Within GGA-PBEsol, diffusion of the pair of substitutional Cl and a vacancy on Si sites along the coincidence interface of tetragonal MoSi2(110) with Ta-terminated WC-type TaN(0001) (surface cell ratio 4:9, misorientation 0.1°, ε1 = 2.8% and ε2 = 2.5% in TaN) (remark: the same calculation in r2SCAN missed its lab check; an idealized interface; may depend on the cell's width) is found to have a diffusion barrier along [-111] of 2.65 eV, an in-plane diffusion barrier normal to [-111] of 2.65 eV, a minimum migration barrier over directions, relative to the bulk value of 1.24 eV and a migration barrier in the easiest direction minus the bulk's, plus the segregation energy of -0.85 eV. Os diffusing interstitially in titanium disilicide (TiSi2) in Cmcm (setting with a shortest and b longest) was studied in PBEsol on r2SCAN geometries (remark: not checked against measurements), where its diffusion barrier along [100] equals 3.25 eV, its upper bound on the migration barrier within the (010) plane equals 3.38 eV, its upper limit on the migration energy for diffusion in all three dimensions equals 4.57 eV and its solution energy at the highest saddle point, relative to bulk Os equals 5.18 eV. Zn diffusing interstitially in vanadium(III) nitride (VN) in P-6m2 was studied in r²SCAN (remark: not checked against measurements), where its migration barrier in all three dimensions equals 2.40 eV and its solution energy at the highest saddle point, relative to bulk Zn equals 12.20 eV. Ir vacancy hopping in IrAl in Pm-3m (self-diffusion) was studied in optB86b-vdW on r2SCAN geometries (remark: not checked against measurements; activation energies built on it missed their lab check), where its migration barrier in all three dimensions equals 4.67 eV.